Simulation summary

monoclinic BaBiRuO$_5$ (#15) / r²SCAN / formation energy -1.63 eV/atom
Na2Ca(OH)2S·6H2O (P4mm) / r²SCAN+rVV10 / formation energy -1.24 eV/atom
Li2FePdO4 (P-1) / r²SCAN / formation energy -1.47 eV/atom
Na4Li11Nb5O20 (P2/c) / HSE06 / formation energy -2.43 eV/atom
NaBrF2 (I-42d) / r²SCAN / formation energy -1.77 eV/atom
rhombohedral AgFe$_3$O$_6$ (#146) / r²SCAN / formation energy -1.21 eV/atom
orthorhombic La$_3$Au$_4$Ge$_4$ (#71), non-spin-polarized / PBE / formation energy -0.74 eV/atom
KMgH2(BH4) (Cm) / HSE06 / formation energy -0.26 eV/atom
NaGa2F7 (I4/mmm) / r²SCAN / formation energy -2.82 eV/atom
MnV(BO3)2 (P-1) / r²SCAN+U / formation energy -2.50 eV/atom
Fe2Cr3S6 (P31m) / PBE / formation energy -0.50 eV/atom
tetragonal LiSi$_2$BO$_6$ (#82) / r²SCAN / formation energy -2.78 eV/atom
KAg3S2 (P-3m1) / r²SCAN / formation energy -0.48 eV/atom
tetragonal CsBaAuC$_4$ (#107) / HSE06 / formation energy 0.20 eV/atom
BaIrP (P213) / r²SCAN / formation energy -1.09 eV/atom
monoclinic W$_2$MoTe$_6$ (#8) / r²SCAN+rVV10 / formation energy -0.15 eV/atom
tetragonal MnTi$_2$O$_4$ (#88) / r²SCAN+U / formation energy -2.86 eV/atom
TiNiSi-type LaPtSn (Pnma) / PBEsol / formation energy -1.06 eV/atom
orthorhombic Rb$_2$K$_2$O(O$_2$) (#47) / r²SCAN+rVV10 / formation energy -1.17 eV/atom
tetragonal Cs$_3$TlF$_4$ (#139) / r²SCAN / formation energy -2.51 eV/atom
orthorhombic Tl$_2$Cu$_2$SnS$_4$ (#21) / HSEsol / formation energy -0.38 eV/atom
BaPd3Pb2 (P6/mmm) / r²SCAN / formation energy -0.46 eV/atom
orthorhombic Li$_4$TiO$_4$ (#63) / PBE / formation energy -2.41 eV/atom
(ClO2)ClO4 (Cc) / r²SCAN+D4 / formation energy 0.14 eV/atom